Cu2CdCl4 in P-42m
functional: r²SCAN
volume: 23 Å³/atom